gas-phase dissociative ionization e⁻ + Cu(acac)(PH3) → Cu(PH3) + acac⁺ (rearranged) + 2 e⁻, acac: acetylacetonato / B2GP-PLYP-D3(BJ)//ωB97X-D3(BJ) (remark: not checked against measurements) / Eth (thermochemical, 0 K) 12.85 eV
gas-phase dissociative electron attachment e⁻ + SnCl3(StBu) → SnCl3 + StBu⁻ / ωB97M-V//ωB97X-D3(BJ) (remark: not checked against measurements) / Eth (thermochemical, 0 K) 0.81 eV
gas-phase dissociative electron attachment e⁻ + SnMe2Cl2 → SnMe2Cl + Cl⁻ / ωB97M-V//ωB97X-D3(BJ) (remark: not checked against measurements) / Eth (thermochemical, 0 K) 0.47 eV
dissociative electron capture by gaseous TaCl₃Br₂ to give TaCl₂Br₂ + Cl⁻ / r2SCAN-D4//ωB97X-D3(BJ) (remark: not checked against measurements) / Eth (thermochemical, 0 K) 0.16 eV
gas-phase electron-impact dissociative ionization e + AlFBr₂ → AlBr₂⁺ + F + 2e / PBE0-D3(BJ)//ωB97X-D3(BJ) (remark: not checked against measurements) / Eth (thermochemical, 0 K) 13.90 eV
gas-phase dissociative electron attachment e⁻ + InH(NMe2) → InH⁻ + NMe2 / PBE0-D3(BJ)//ωB97X-D3(BJ) (remark: not checked against measurements) / Eth (thermochemical, 0 K) 0.67 eV
the gas-phase dissociative electron attachment e⁻ + TiMeCl → TiCl⁻ + CH3 / ωB97M-V//ωB97X-D3(BJ) (remark: not checked against measurements) / Eth (thermochemical, 0 K) 1.59 eV
dissociative ionisation of gas-phase S₂F₁₀ by electron impact, giving SF₅⁺, neutral SF₅ and 2 outgoing electrons, parent molecule: disulfur decafluoride / r2SCAN-D4//ωB97X-D3(BJ) (remark: not checked against measurements) / Eth (thermochemical, 0 K) 11.21 eV
gas-phase dissociative electron attachment e⁻ + TaCpCl4 → TaCpCl3 + Cl⁻ / r2SCAN-D4//ωB97X-D3(BJ) (remark: not checked against measurements) / Eth (thermochemical, 0 K) -0.17 eV
gas-phase ion-pair formation e⁻ + MoCl4(NCMe) → MoCl4⁻ + MeCN⁺ + e⁻, NCMe: acetonitrile / ωB97M-V//ωB97X-D3(BJ) (remark: not checked against measurements) / Eth (thermochemical, 0 K) 9.76 eV
electron-induced loss of a singly charged iodine cation from gas-phase BeI₂ leaving neutral BeI and 2 free electrons / ωB97M-V//ωB97X-D3(BJ) (remark: not checked against measurements) / Eth (thermochemical, 0 K) 14.35 eV
electron-induced loss of a singly charged fluorine cation from gas-phase C₂F₅Br leaving neutral CF₂BrCF₂ and 2 free electrons, parent molecule: bromopentafluoroethane / CCSD(T)//ωB97X-D3(BJ) / Eth (thermochemical, 0 K) 22.61 eV